Calculated properties

monoclinic CsHf2Cl9 (No. 13) was studied in r2SCAN+rVV10, where its nearest neighbours (Hf–Cl) equals 2.33 Å and its nearest neighbours (Cs–Cl) equals 3.57 Å.
Ca2RhPtGe4 (Amm2) was studied in r²SCAN, where its nearest neighbours (Rh–Ge) equals 2.54 Å, its nearest neighbours (Pt–Ge) equals 2.58 Å, its nearest neighbours (Ca–Pt) equals 2.96 Å and its nearest neighbours (Ca–Rh) equals 2.96 Å.
orthorhombic LaNiCu (No. 51) was studied in r²SCAN, where its nearest neighbours (Ni–Ni) equals 2.37 Å, its nearest neighbours (Ni–Cu) equals 2.42 Å and its nearest neighbours (La–Ni) equals 3.02 Å.
orthorhombic ZrTaOs (No. 74) was studied in r²SCAN, where its nearest neighbours (Ta–Os) equals 2.66 Å and its nearest neighbours (Zr–Os) equals 2.98 Å.
Within r²SCAN, Ti3MoMn4 (P4/mmm) is found to have a nearest neighbours (Mo–Mn) of 2.55 Å and a nearest neighbours (Ti–Mn) of 2.59 Å.
orthorhombic SrAg4Si2 (No. 65) was studied in r²SCAN, where its nearest neighbours (Si–Si) equals 2.37 Å, its nearest neighbours (Ag–Si) equals 2.58 Å and its nearest neighbours (Sr–Si) equals 3.34 Å.
Within r²SCAN, triclinic BaAgCd2F8 (No. 2) is found to have a nearest neighbours (Ag–F) of 2.05 Å, a nearest neighbours (Cd–F) of 2.23 Å and a nearest neighbours (Ba–F) of 2.54 Å.
Within r²SCAN, orthorhombic Y2NiAlSi (No. 44) is found to have a nearest neighbours (Ni–Si) of 2.38 Å, a nearest neighbours (Ni–Al) of 2.55 Å and a nearest neighbours (Y–Ni) of 2.94 Å.